Within r²SCAN-L, ZnTi5 (space group P-6m2) is found to have a volume per atom of 17 Å^3/atom.
Ni2CaSrC2 (space group Fmmm) was studied in vdW-DF-cx, where its density of electronic states g(E) within roughly 0.4 eV on either side of the Fermi level equals 0.454 states/eV per atom and its formation energy referenced to the P42/mmc phases of CaNiC and SrNiC equals 10.40 meV atom⁻¹.
Within MACE-MPA-0 (machine-learned potential), ZnAgNO4 (space group I-4) is found to have a frequency of the lowest Γ-point optical mode (negative values denote imaginary frequencies) of 64.30 cm⁻¹.
Within DFT-r2SCAN, GaInCu2S4 (space group I-4) is found to have a crystallographic density D_x of 4.063 g/cm³, an average nearest-neighbor distance ⟨d_NN⟩ of 2.207 Å, a lattice parameter a of 5.440 Å, a c of 12.15 Å and a mean S-site bond distance (CN = 3) of 2.326 Å.
Within revPBE0+SOC, BiSc2NaO6 (space group R3) (pressure: 8 GPa) is found to have a calculated VBM–CBM gap of 4.4 eV.
Within DFT-r2SCAN, Ni2PdRuSi2 (space group P4mm) is found to have a crystallographic density D_x of 8.620 g/cm³, an average nearest-neighbor distance ⟨d_NN⟩ of 2.329 Å, a lattice parameter a of 3.471 Å, a c of 6.093 Å and a mean Ru-site bond distance (CN = 13) of 2.748 Å.
Within r²SCAN+D3(BJ)-ATM, SnCuSr (space group P63/mmc) is found to have a volume per atom of 27 Å^3/atom.
Mn2PrSi2 (space group I4/mmm) was studied in PBEsol+DMFT, where its largest lasting magnetic moment of any d shell in the paramagnetic regime equals 1.862 Bohr magnetons and its max. d-shell μ_inst equals 2.579 Bohr magnetons.